Simulation summary

ScCd2CuTe4 (I-42m)
functional: LAK
computed band gap: 1.44 eV

HgCd5S3Te3 (Cm)
functional: MACE-MPA-0 (machine-learned potential)
lowest optical phonon at the zone centre (negative if imaginary): 30.11 cm⁻¹